Computed values

* orthorhombic La2Cu2Ga (Immm), (1 0 0) slab, film 6.4 angstroms in thickness: r2SCAN+SOC vacuum work function 3.06 eV
* tetragonal TaNi14Ga (P4/mmm), Pd atom occupying a Ni lattice site (site 1 of 5), 1/28 substitution: r2SCAN energy of substitution 0.31 eV
* Zr3ScCo8Al4 (Pm-3m): HSE12s calculated band gap 0.00 eV
* monoclinic Sn3Pt2S10 (C2/m), two-dimensional structure, layer count 2: rVV10 electron affinity (EA) 5.13 eV
* Cu3Au-type TiPt3, Zr atom occupying a Pt lattice site, doped with 16.7% zirconium: OFR2 DOS within ~0.4 eV of EF 0.748 states/eV per atom
* orthorhombic In4NP3 (Amm2), neutral N vacancy, vs. pure elements, 32 atoms/cell: PBEsol defect formation energy 0.59 eV
* orthorhombic Ir6Zn3Al2Ga (Cmmm): r2SCAN+SOC DOS within ~0.4 eV of EF 0.291 states/eV per atom, Ir2ZnAl–Ir2ZnGa mixing energy (P4/mmm endmembers as reference) 0.726 meV/atom
* hexagonal MgGa (P-6m2), (11-20) slab, film 6.3 angstroms in thickness: rev-vdW-DF2 (remark: doubtful: it includes the strain energy of another functional's geometry) γ_surf 0.72 J/m²
* Sr2MnGe2OS6 (P-421m): r2SCAN (remark: not the ground state) largest atomic spin magnetic moment 4.339 Bohr magnetons
* orthorhombic KPdH (Cmcm), (1 0 0) slab, film 5.4 angstroms in thickness: HSE06 γ_surf 0.28 J/m²
* monoclinic Nb2PtSi2 (C2/m), Co atom occupying a Pt lattice site, 1/6 substitution: PBEsol energy of substitution 0.18 eV
* triclinic In3Ga2AsSb4 (P1): HSE06 calculated maximum gap around the Fermi energy 0.280 eV, calculated HOMO-LUMO gap 0.280 eV
* Zr2TiTe6, neutral Ti-on-Zr antisite in a sheet, 27-atom cell: BEEF-vdW vacuum work function 5.17 eV
* MgCN2 (R-3m), (10-10) surface, 7.5 Å film: HSE06 calculated band gap 0.84 eV
* triclinic Ba2LaRuO6 (P-1), Lu atom occupying a Ba lattice site, doped with 25% lutetium: HSE06 (remark: not the ground state) calculated HOMO-LUMO gap 1.312 eV, total magnetic moment per cell 5 Bohr magnetons
* trigonal Pd3AgCu3AuIn4 (P3m1): AM05 (remark: doubtful: it includes the strain energy of another functional's geometry) enthalpy of formation -0.18 eV per atom
* β-As2Te3 (R-3m): HSE06 calculated maximum gap around the Fermi energy 0.481 eV, calculated HOMO-LUMO gap 0.481 eV [experimental value: As2Te3 (amorphous): optical gap = 0.83 eV (298 K, Tauc gap)]
* TiTaMoAl (P4mm), (110) surface, 11.5 Å film: r2SCAN+SOC vacuum work function 4.80 eV
* CsCl-type PdIn, Mg atom occupying an In lattice site, 1/16 substitution: vdW-DF2 energy of substitution -0.96 eV
* Ruddlesden-Popper Sr3Fe2O6: HSEsol (remark: not the ground state) magnetic moment per atom 0.91 μB per atom
* Ru2Co2NiAl5, (11-20)-oriented film, thickness ≈ 8 Å, indices referred to the ordered cell: PBEsol cell length a 7.088 Å, unit cell dimension b 8.687 Å, average nearest-neighbour interatomic distance 2.458 Å, height difference Δz between the highest and lowest atoms 6.378 Å
* RbMgSb (P4/nmm): DD-RSH-CAM calculated maximum gap around the Fermi energy 1.786 eV, calculated HOMO-LUMO gap 1.786 eV
* orthorhombic Au3AgBi2In2 (Pmmm): OFR2 (remark: doubtful: it includes the strain energy of another functional's geometry) Au3Ag3In2–Au3Bi3In2 mixing energy (Pmmm endmembers as reference) 50.69 meV/atom
* monoclinic Ti4C2O (C2/m), (0 0 1) slab, film 9.2 angstroms in thickness: r2SCAN+D3(BJ) calculated band gap 0.00 eV
* cubic HgSnBi2 (Fm-3m), (1 1 0) slab, film 13.5 angstroms in thickness: r2SCAN+SOC vacuum work function 4.06 eV
* hexagonal Ta2NiAl3 (P63/mmc): PET-OMat-S (machine-learned potential) (remark: without LO-TO splitting) highest-frequency Γ mode without LO–TO splitting 532 cm⁻¹
* trigonal HfTi2Se6 (P-31m), two-dimensional structure, 1 monolayer: r2SCAN+D3(BJ) enthalpy of formation -1.28 eV per atom
* Au3Cu (Pm-3m), Sc substituting for Au, 1 in 24: r2SCAN+D3(BJ)-ATM energy of substitution -2.00 eV
* monoclinic Pt4Mg5Ga (C2/m): HSE12s+SOC (remark: doubtful: it includes the strain energy of another functional's geometry) Pt2Mg3–Pt2Ga3 mixing energy (P-3m1 endmembers as reference) -12.29 meV/atom
* monoclinic ThSe2Cl2 (C2/m), two-dimensional structure, 1 monolayer: HSE06+D3(BJ) electron affinity (EA) 3.63 eV
* Cu2Sb-type MnAlGe, Co atom occupying an Al lattice site, 1/8 substitution: MACE-MPA-0 (machine-learned potential) energy of substitution 0.95 eV
* cubic B4AsP3 (P-43m): MGGAC calculated band gap 1.77 eV